First-principles data

Pd$_7$Ag in Fm-3m; r²SCAN; first-neighbor distance r(Pd–Ag) 2.78 Å; minimum Pd–Pd interatomic distance 2.78 Å